Calculated properties

* orthorhombic Sb2O3 (No. 56): r²SCANh high-frequency dielectric constant ε∞ 4.54, frequency of the lowest Γ-point optical mode 12 cm^-1, highest Γ-point phonon frequency including LO–TO splitting 740 cm^-1
* high-BaSi2O5: r²SCAN0 high-frequency dielectric constant ε∞ 2.49, frequency of the lowest Γ-point optical mode 39 cm^-1, highest Γ-point phonon frequency including LO–TO splitting 1219 cm^-1
* zincblende CdS (No. 216): r2SCAN meta-GGA high-frequency dielectric constant ε∞ 5.50, frequency of the lowest Γ-point optical mode 228 cm^-1, highest Γ-point phonon frequency including LO–TO splitting 293 cm^-1; vs lab value: electronic permittivity 5.27 (zincblende)
* Cd4BeS5 (cadmium beryllium sulfide) (No. 82): HSE06 hybrid DFT high-frequency dielectric constant ε∞ 5.20, frequency of the lowest Γ-point optical mode 66 cm^-1, highest Γ-point phonon frequency including LO–TO splitting 515 cm^-1
* Zn2Ge3O8 (P4332): r²SCANh high-frequency dielectric constant ε∞ 3.51, frequency of the lowest Γ-point optical mode 116 cm^-1, highest Γ-point phonon frequency including LO–TO splitting 796 cm^-1
* ilmenite-type ZnTiO3: r²SCANh high-frequency dielectric constant ε∞ 4.94, frequency of the lowest Γ-point optical mode 140 cm^-1, highest Γ-point phonon frequency including LO–TO splitting 786 cm^-1
* MgTi2O2(PO4)2 (P21/c): r²SCAN0 high-frequency dielectric constant ε∞ 3.21, frequency of the lowest Γ-point optical mode 115 cm^-1, highest Γ-point phonon frequency including LO–TO splitting 1270 cm^-1
* KZrSnF7 (potassium zirconium tin fluoride) (No. 62): PBE0 high-frequency dielectric constant ε∞ 2.29, frequency of the lowest Γ-point optical mode -28 cm^-1, highest Γ-point phonon frequency including LO–TO splitting 595 cm^-1
* NaCo2(SeO4)2(OH)·H2O (Cm): HSE06, on the structure from r²SCAN+U high-frequency dielectric constant ε∞ 2.93
* MgZnO2 (magnesium zinc oxide) (No. 26): HSE06 hybrid DFT high-frequency dielectric constant ε∞ 3.17, frequency of the lowest Γ-point optical mode 104 cm^-1, highest Γ-point phonon frequency including LO–TO splitting 677 cm^-1
* CsAsF4 (No. 4): r2SCAN meta-GGA high-frequency dielectric constant ε∞ 2.16, frequency of the lowest Γ-point optical mode 24 cm^-1, highest Γ-point phonon frequency including LO–TO splitting 652 cm^-1
* Sr3Al2O6 (strontium aluminum oxide) (No. 1): HSE06 hybrid DFT high-frequency dielectric constant ε∞ 2.68, frequency of the lowest Γ-point optical mode 78 cm^-1, highest Γ-point phonon frequency including LO–TO splitting 924 cm^-1
* ferroelectric LiNbO3 (No. 161): r2SCAN meta-GGA high-frequency dielectric constant ε∞ 4.90, frequency of the lowest Γ-point optical mode 156 cm^-1, highest Γ-point phonon frequency including LO–TO splitting 889 cm^-1, ω_min of the polar optical modes 156 cm^-1, static birefringence 1.36; vs lab value: electronic permittivity 4.5 (single crystal, at 1060 nm, square of refractive index at 1.06 um)
* MgCrP2O7 (No. 5): HSE06, on the structure from r²SCAN+U high-frequency dielectric constant ε∞ 2.81
* BaGa2SiS6 (No. 1): r2SCAN meta-GGA high-frequency dielectric constant ε∞ 5.20
* Hg3GeI2 (Cmce): r2SCAN meta-GGA high-frequency dielectric constant ε∞ 7.19
* NaIn(CO3)2 (R-3): r2SCAN meta-GGA high-frequency dielectric constant ε∞ 2.76, frequency of the lowest Γ-point optical mode 143 cm^-1, highest Γ-point phonon frequency including LO–TO splitting 1574 cm^-1, average polar-mode frequency ⟨ω⟩ 186 cm^-1
* Li2ZnGeS4 (I-4): HSE06 hybrid DFT high-frequency dielectric constant ε∞ 4.44, frequency of the lowest Γ-point optical mode 111 cm^-1, highest Γ-point phonon frequency including LO–TO splitting 448 cm^-1
* Bi2Si2O7 (C2/m): r²SCANh high-frequency dielectric constant ε∞ 3.83, frequency of the lowest Γ-point optical mode 60 cm^-1, highest Γ-point phonon frequency including LO–TO splitting 1118 cm^-1
* Ca5Mo2N7 (calcium molybdenum nitride) (No. 2): r2SCAN meta-GGA high-frequency dielectric constant ε∞ 5.51, frequency of the lowest Γ-point optical mode 90 cm^-1, highest Γ-point phonon frequency including LO–TO splitting 903 cm^-1, ω_min of the polar optical modes 95 cm^-1, static birefringence 0.666
* PbDy2S4 (Pnma): HSE06 hybrid DFT high-frequency dielectric constant ε∞ 6.69, frequency of the lowest Γ-point optical mode 12 cm^-1, highest Γ-point phonon frequency including LO–TO splitting 341 cm^-1
* Pb2TiO4 (P42/mbc): r2SCAN meta-GGA high-frequency dielectric constant ε∞ 5.80, frequency of the lowest Γ-point optical mode -86 cm^-1, highest Γ-point phonon frequency including LO–TO splitting 656 cm^-1
* Fe4O5 (Cmcm): HSE06, on the structure from r²SCAN+U high-frequency dielectric constant ε∞ 7.04
* Ag2CuAsS4 (No. 31): r2SCAN meta-GGA high-frequency dielectric constant ε∞ 9.41, frequency of the lowest Γ-point optical mode 33 cm^-1, highest Γ-point phonon frequency including LO–TO splitting 381 cm^-1, average polar-mode frequency ⟨ω⟩ 118 cm^-1
* CuAlSiO4 (No. 161): r2SCAN meta-GGA high-frequency dielectric constant ε∞ 2.39, frequency of the lowest Γ-point optical mode 72 cm^-1, highest Γ-point phonon frequency including LO–TO splitting 1129 cm^-1, average polar-mode frequency ⟨ω⟩ 277 cm^-1
* Sc2TiO5 (Pnma): r2SCAN meta-GGA high-frequency dielectric constant ε∞ 5.91, frequency of the lowest Γ-point optical mode 106 cm^-1, highest Γ-point phonon frequency including LO–TO splitting 740 cm^-1
* alpha-Zn2V2O7 (C2/c): HSE06 hybrid DFT high-frequency dielectric constant ε∞ 3.68, frequency of the lowest Γ-point optical mode 78 cm^-1, highest Γ-point phonon frequency including LO–TO splitting 1041 cm^-1
* Ca3UO6 (calcium uranium oxide) (No. 148): HSE06 hybrid DFT high-frequency dielectric constant ε∞ 3.35, frequency of the lowest Γ-point optical mode 99 cm^-1, highest Γ-point phonon frequency including LO–TO splitting 754 cm^-1
* CuPt-ordered GaAlAs2 (R3m): r²SCANh high-frequency dielectric constant ε∞ 9.24, frequency of the lowest Γ-point optical mode 72 cm^-1, highest Γ-point phonon frequency including LO–TO splitting 391 cm^-1
* ZrNF (No. 14): r2SCAN meta-GGA high-frequency dielectric constant ε∞ 5.58, frequency of the lowest Γ-point optical mode 100 cm^-1, highest Γ-point phonon frequency including LO–TO splitting 829 cm^-1, average polar-mode frequency ⟨ω⟩ 215 cm^-1
* LuInO3 (lutetium indium oxide) (No. 185): r²SCANh high-frequency dielectric constant ε∞ 3.93, frequency of the lowest Γ-point optical mode 62 cm^-1, highest Γ-point phonon frequency including LO–TO splitting 659 cm^-1
* TaWO5 (tantalum tungsten oxide) (No. 2): HSE06, on the structure from r²SCAN+U high-frequency dielectric constant ε∞ 6.75